Computed values

formula & symmetry & case & method & surface energy [J m-2] \\
\hline
ZrMoN2 & P-6m2 & (11-20) surface, 9.0 Å film & DFT (PBE) & 1.45 \\